First-principles data

Bi2YInO6 in Pc was studied in DFT-r2SCAN, where its E_f equals -2.08 eV/atom.